Computed values

According to r2SCAN+rVV10, the (110) surface of tetragonal AgGaGeSe₄ (I-4) (terminated by AgGaSe₂ over Se, from the bulk band edges) has an E_vac − E_VBM of 6.49 eV.
According to r²SCAN, the (01-12) surface of rhombohedral BaNi₄O₈ (R-3m) (terminated by O over O and 2 Ni, from the bulk band edges) has an E_vac − E_VBM of 6.17 eV.
According to HSE06, the (001) surface of Rb2MnCl4 (I4/mmm) (ending in Cl over Rb, from the bulk band edges) has an E_vac − E_VBM of 6.15 eV.
At the HSE06 level, the (20-1) surface of monoclinic Mn₃O₈Zn₃ (C2/m) (terminated by Zn over O, from the bulk band edges) shows an E_vac − E_VBM of 6.52 eV.
At the HSE06 level, the (10-10) surface of T2-Al₂C₂Mg (P-3m1) (terminated by a half-occupied layer of Mg over AlC, from the bulk band edges) shows an E_vac − E_VBM of 3.60 eV.
According to HSE06, the (01-12) surface of rhombohedral B₁₂ClCs₃H₁₂ (R-3m) (terminated by a half-occupied layer of Cs₂H₄ over H, from the bulk band edges) has an E_vac − E_VBM of 6.41 eV.
At the r²SCAN level, the (100) surface of CaSc2S4 (Pnma) (ending in Ca over S, from the bulk band edges) shows an E_vac − E_VBM of 5.11 eV.
At the r2SCAN+rVV10 level, the (20-1) surface of monoclinic Bi₂S₃ (C2/m) (terminated by S over S and 2 Bi, from the bulk band edges) shows an E_vac − E_VBM of 6.04 eV.